At the phonons alone in r2SCAN, at 300 K level, tetragonal LuNiZnSi2 in I-4m2, no. 119 shows a 300 K mean free path of conduction electrons of 18.6 nm.
According to r²SCAN, a (0001)-oriented surface of hexagonal MnZn3 in P63/mmc, no. 194 has a γ_surf of 1.03 J/m².
According to r2SCAN+rVV10, orthorhombic silver aluminium oxide has a m*_DOS,e of 0.39 m0, a hole density-of-states effective mass of 5.21 m0, a minimum energy separation to the next conduction band for states near the CBM of 3.35 eV, an effective electron mass mn* in the direction of lowest mass of 0.34 m0, a largest principal value of the conduction-band effective mass tensor of 0.47 m0 and an abs(Ec↑ − Ec↓) of 0.00 eV.
At the r²SCAN level, triclinic MgSc5Ti13N20 in P1, no. 1 (wavelength: 633, thickness: 10) shows a minimum plasma energy over polarizations of 2.36 eV, a ratio of the second-largest to the largest principal plasma energy of 0.77, a R(633 nm) of 20 %, a −Re(ε)/Im(ε) at a wavelength of 633 nm of 0.00, a lightness L* of 50 and an a* (CIE 1976 L*a*b*) of 4.
According to Boltzmann equation in r2SCAN, cubic double perovskite strontium aluminum tantalate (temperature: 300) has a κl,avg (300 K, phonon BTE, r2SCAN) of 9.20 W/m·K, a minimum over directions of the lattice thermal conductivity κl at 300 K from r2SCAN Boltzmann transport of 9.20 W/m·K, a ratio of κL in the most conductive direction to that in the least conductive at 300 K (Boltzmann transport, r²SCAN) of 1.00, a mean ratio of phonon line width to phonon frequency at 300 K (DFT-BTE, r2SCAN) of 1.85 % and a proportion of κL due to wave-like phonon tunnelling at 300 K (Boltzmann equation, r2SCAN) of 7.86 %.
According to r2SCAN, for the best-conducting or the mean polarisation, trigonal Li63Al8N8 in P3m1, no. 156 has an energy ħω_pl of the lowest plasma resonance (highest-conductivity or mean polarisation) of 5.53 eV.
At the r²SCAN level, a (130)-oriented surface of orthorhombic HfTiN in Cmmm, no. 65 shows a γ_surf of 2.32 J/m².
According to r²SCAN, orthorhombic Be2SnGeP4 in P2221, no. 17 has an average volume per atom of 18.7 A^3/atom.